Simulation summary

Within RPBE-D3//r²SCAN+rVV10, XeF2 adsorbed on amorphous Al2O3 with 7.2 F per nm² (coverage 0.90 per nm², reacted: split into Xe (unbound) and 2 × F (on Al), 2 Xe-F bonds opened) (remark: not checked against measurements; one small patch, and a learned potential made the glass; the surface is metastable, as it has a lower form; other products may be lower) is found to have a reactive adsorption energy E_ads vs. gas-phase adsorbate (more negative = stronger binding) of -2.70 eV.
clean p(2×2) Si(100) with tilted (buckled) surface dimers and adsorbed GaCl3 (coverage 0.85 per nm², reacted: split into Ga (on Si) and 3 × Cl (on Si), 3 Ga-Cl bonds opened) was studied in ωB97M-V//r²SCAN+rVV10 (remark: the same calculation in r2SCAN+rVV10 missed its lab check; counts from the monomer, though the vapour can be largely dimers; other products may be lower), where its reactive adsorption energy E_ads vs. gas-phase adsorbate (more negative = stronger binding) equals -4.10 eV.
C2F4/α-cristobalite SiO2(101), single-silanol density 4.9 nm⁻² (coverage 0.61 per nm², reacted: C2HOF4 (with OH from the surface, on Si)) was studied in rev-vdW-DF2//r²SCAN+rVV10 (remark: the same calculation in r2SCAN+rVV10 missed its lab check; other products may be lower), where its reactive adsorption energy E_ads vs. gas-phase adsorbate (more negative = stronger binding) equals -0.61 eV.
AlMe3 adsorbed on chlorinated rutile TiO2(110), with 2.6 terminal Cl and 2.6 bridging Cl per nm² (coverage 0.87 per nm², reacted: split into AlCH3 (on Cl and O) and C2H6 (unbound), 2 Al-C bonds opened and 1 C-C bond formed) was studied in rev-vdW-DF2//r²SCAN+rVV10 (remark: not checked against measurements; electrons probably enter the slab's conduction band, so it's sensitive to the cell and method; depends on the slab's thickness; counts from the monomer, though the vapour can be largely dimers; other products may be lower), where its reactive adsorption energy E_ads vs. gas-phase adsorbate (more negative = stronger binding) equals -3.28 eV.